DFT results

Calculations on indium sulfide bromide (InSBr) (space group P3m1) with HSE06 yield a calculated least direct gap of 3.31 eV and a calculated band gap with spin-orbit coupling of 3.22 eV.

With r2SCAN+U+rVV10, we obtain for Ge2VF8 (space group P-1) a quadrupole coupling size (V) of 1.24 MHz and a highest NQR line (V) of 0.253 MHz.